Simulation summary

Crystal	System	Functional	Remark	Result
oxidative attack of HO₂⁻ on the Si–Si bond of the SiH₂(OH)–SiH₃ cluster model of Si in water	1 M etchant, +3 explicit H2O, multi-step oxidation	LC-ωPBE-D3(BJ)/SMD//B3LYP-D4	this method missed its lab check; the change with temperature is unreliable	log10 of the Eyring rate per bond in s⁻¹ (80 °C, 1 mol/L of etchant) 5.1
aqueous Si(OH)₃-C(SiH₃)₃ + OH⁻ reaction (Si-C bond broken, SiC or SiCO cluster model)	3 extra explicit H2O, [etchant] = 1 M, associative pathway	PBE0-D3(BJ)/SMD//B3LYP-D4	this method missed its lab check; the change with temperature is unreliable	log10 of the Eyring rate per bond in s⁻¹ (80 °C, 1 mol/L of etchant) 2.7
aqueous hydrolysis of the Si–O bond in the Ti silicate model cluster Si(OH)₃-OTi(OH)₃ with the assistance of H₃PO₄	3 extra explicit H2O, [etchant] = 1 M, associative pathway	PBE0-D3(BJ)/SMD//B3LYP-D4	this method missed its lab check; the change with temperature is unreliable; the metal has fewer neighbors than in many solids, so may react far more easily than its film; the metal may hold too few waters; forms with a further bridge, which can be much lower, were left out	log10 of the Eyring rate per bond in s⁻¹ (80 °C, 1 mol/L of etchant) -0.8; log10 of the Eyring rate per bond in s⁻¹ (160 °C, 1 mol/L of etchant) -0.7
aqueous cleavage of the Si-O bond of SiF2-O in the ring SiF2O(SiH2O) (a cluster model of strained SiO2) by water	3 additional explicit water molecules, pure water, associative mechanism	ωB97M-V/C-PCM//B3LYP-D4	this method missed its lab check; the change with temperature is unreliable; rough, as its top isn't a saddle	log10 of the Eyring rate per bond in s⁻¹ (80 °C, in pure water) 7.4; log10 of the Eyring rate per bond in s⁻¹ (160 °C, in pure water) 7.2